Simulation summary

ZrTi2PtSi4 (Pm, No. 6) / optB88-vdW / density of electronic states g(E) within roughly 0.4 eV on either side of the Fermi level: 0.585 states/eV per atom
NbGeSb (P4/nmm, No. 129) / PBE / density of electronic states g(E) within roughly 0.4 eV on either side of the Fermi level: 0.262 states/eV per atom
BaFeNiAl9 (P-6m2), neutral Fe-on-Al antisite (next to 8 Al and 2 Fe), 24-atom cell / PBEsol / density of electronic states g(E) within roughly 0.4 eV on either side of the Fermi level: 0.396 states/eV per atom / spin polarisation in the vicinity of the Fermi level: -18.38 % / total spin magnetic moment of the cell: 3.299 μB / largest atomic spin magnetic moment: 2.456 μB
TiMo3C2N2 (P-3m1, No. 164) / PBEsol / density of electronic states g(E) within roughly 0.4 eV on either side of the Fermi level: 0.370 states/eV per atom
Hf2Nb4B5 (C2, No. 5) / LDA / density of electronic states g(E) within roughly 0.4 eV on either side of the Fermi level: 0.378 states/eV per atom
ordered Ta0.5Nb0.5C (R-3m, No. 166), molybdenum incorporated on the niobium sublattice (MoNb), 1 in 7 / vdW-DF / density of electronic states g(E) within roughly 0.4 eV on either side of the Fermi level: 0.341 states/eV per atom
LiOs2CuO6 (R32, No. 155), nickel incorporated on the copper sublattice (NiCu), 1 in 4 / PBE / density of electronic states g(E) within roughly 0.4 eV on either side of the Fermi level: 0.650 states/eV per atom
Y3InP2N2 (P4/mmm, No. 123) / PBEsol / density of electronic states g(E) within roughly 0.4 eV on either side of the Fermi level: 0.175 states/eV per atom